Calculated properties

Calculations on the gas-phase dissociation Hf(NMe2)4 → Hf(NMe2)3 + NMe2 with ωB97M-V//ωB97X-D3(BJ) (remark: not checked against measurements) yield a bond dissociation energy at 0 K of 4.15 eV.

Calculations on Ge-doped t-ZrO2 (P42/nmc, 9.38% Ge on cation sites) (σ = 0, single SQS configuration, Zr29Ge3O64) with LDA (remark: not checked against measurements) yield a shortest edge of the pseudocubic cell of 5.007 Å, a middle edge of the pseudocubic cell of 5.064 Å and a longest edge of the pseudocubic cell of 5.065 Å.

With RPBE//rev-vdW-DF2, we obtain for Si2H6* → 2 SiH3* on Cl-precovered Rh(111) (6.0 Cl/nm²) (supercell area of 1.01 nm²) (remark: the path may rise further; only an estimate, as no saddle converged; further bonds break past the saddle; the top lies below the separated reactants or products) an energy of the transition state relative to the gas-phase reactant of 0.22 eV.

With HISS + transition-state theory with a kT/h prefactor, we obtain for V_O near the a-Al2O3/a-InGaZnO4 interface (0.2 Å into the amorphous InGaZnO4 from interface 1, total charge +1, reaction: H in the O vacancy → the vacancy + H on a nearby anion) (remark: one path at one site in one model; not checked against measurements) a log10 of the zero-point-corrected forward rate per second (at 125 °C) of -11.9 and a log10 of the zero-point-corrected forward rate per second (at 400 °C) of -1.5.